DFT results

RPBE on rescaled r²SCAN geometries predicts that the W-F complex (substitutional W and off-center substitutional F on two Mo sites) in Mo in Im-3m, no. 229 (108-site cell, d_pair = 4.29 Å, site-to-site distance 5.23 Å, 1 host neighbor in common, CN(F–Mo) = 5) (remark: the same calculation in r2SCAN missed its lab check on indium's pairs in Cu and Ag; may include binding to the vacancy beside F) has a binding energy (positive for attraction) of 0.001 eV.
RPBE on rescaled r²SCAN geometries gives the C-H pair (interstitial C and interstitial H) in Ru in P63/mmc (96-site supercell) (remark: not checked against measurements) a binding energy (most stable structure identified, positive for attraction and negative for repulsion) of 0.015 eV.